Q: What does PET-MAD-S 1.6 (machine-learned potential) give for Ga5N4As (I-4m2)?
A: The lowest optical phonon frequency at Γ (imaginary shown as negative) is 70.33 cm^-1.

Task: estimate the PET-OMAD-S (machine-learned potential) result for CuPt-type InGaP2 (under biaxial strain of -1% in the (0001) plane).
Answer: lowest optical phonon frequency at Γ (imaginary shown as negative) 55.36 cm^-1

Q: What does PBEsol give for HgZnSTe (P3m1) (external pressure of 3 GPa)?
A: The lowest optical phonon frequency at Γ (imaginary shown as negative) is -26.67 cm^-1.

Task: estimate the LDA result for Cd3CS (Pmmm).
Answer: lowest optical phonon frequency at Γ (imaginary shown as negative) -84.44 cm^-1

Q: What does r²SCAN give for ScAlO3 (R3c)?
A: The lowest optical phonon frequency at Γ (imaginary shown as negative) is 241.9 cm^-1.

Q: What does r²SCAN give for wurtzite SiGe (under uniaxial strain of +2.4% in the [11-20] direction)?
A: The lowest optical phonon frequency at Γ (imaginary shown as negative) is 75.01 cm^-1.

Task: estimate the MACE-MPA-0 (machine-learned potential) result for Hf3Cr2N5 (R-3m).
Answer: lowest optical phonon frequency at Γ (imaginary shown as negative) 57.92 cm^-1

Q: What does SevenNet-0 (machine-learned potential) give for TaNbMo4 (F-43m)?
A: The lowest optical phonon frequency at Γ (imaginary shown as negative) is 52.06 cm^-1.

Q: What does SevenNet-0 (machine-learned potential) give for SnGeSi6 (P-42m) (external pressure of 1 GPa)?
A: The lowest optical phonon frequency at Γ (imaginary shown as negative) is 106.3 cm^-1.

Task: estimate the PBEsol result for In2Cu (Fm-3m).
Answer: lowest optical phonon frequency at Γ (imaginary shown as negative) 124.5 cm^-1

Q: What does PET-OMat-S (machine-learned potential) give for TaNbN2 (P3m1)?
A: The lowest optical phonon frequency at Γ (imaginary shown as negative) is 76.00 cm^-1.

Q: What does PBE give for L12 AuCu3 (Pm-3m)?
A: The lowest optical phonon frequency at Γ (imaginary shown as negative) is 113.5 cm^-1.

Task: estimate the PBE result for GeHfO3 (Pm-3m).
Answer: lowest optical phonon frequency at Γ (imaginary shown as negative) -219.0 cm^-1

Task: estimate the PET-OMAD-S (machine-learned potential) result for a 2D sheet of BiSbSeTe2.
Answer: lowest optical phonon frequency at Γ (imaginary shown as negative) 38.27 cm^-1

Q: What does PBEsol give for wurtz-stannite Li2CdSnS4?
A: The lowest optical phonon frequency at Γ (imaginary shown as negative) is 41.53 cm^-1, the relative permittivity ε_r (electronic contribution, averaged over directions) is 5.149 and the isotropically averaged refractive index n(λ → ∞) is 2.269.

Task: estimate the r²SCAN result for LiMgAgSn (F-43m).
Answer: lowest optical phonon frequency at Γ (imaginary shown as negative) 113.5 cm^-1

Q: What does vdW-DF2 give for tetragonal TiH2 (under biaxial strain of -0.8% in the (001) plane)?
A: The lowest optical phonon frequency at Γ (imaginary shown as negative) is 998.7 cm^-1.

Q: What does SevenNet-0 (machine-learned potential) give for Cs2LiFeF6 (P-3m1)?
A: The lowest optical phonon frequency at Γ (imaginary shown as negative) is 25.81 cm^-1.

Task: estimate the r²SCAN result for Ga2AlP2As (P3m1).
Answer: lowest optical phonon frequency at Γ (imaginary shown as negative) 69.26 cm^-1, relative permittivity ε_r (electronic contribution, averaged over directions) 9.143 and isotropically averaged refractive index n(λ → ∞) 3.024

Q: What does PBEsol give for a 2D sheet of Ga2SeS?
A: The lowest optical phonon frequency at Γ (imaginary shown as negative) is 60.40 cm^-1.

Task: estimate the rVV10 result for β-MgCl2 (ε_biax = +1.5% in the (0001) plane, all other strains zero).
Answer: lowest optical phonon frequency at Γ (imaginary shown as negative) 150.9 cm^-1

Task: estimate the MACE-MPA-0 (machine-learned potential) result for BaSnHf2O6 (Pmm2).
Answer: lowest optical phonon frequency at Γ (imaginary shown as negative) 10.67 cm^-1

Q: What does optB88-vdW give for Cd2STe (P3m1)?
A: The lowest optical phonon frequency at Γ (imaginary shown as negative) is 29.56 cm^-1.

Q: What does Tersoff (force field) give for GeSi13 (Cm)?
A: The lowest optical phonon frequency at Γ (imaginary shown as negative) is 122.5 cm^-1.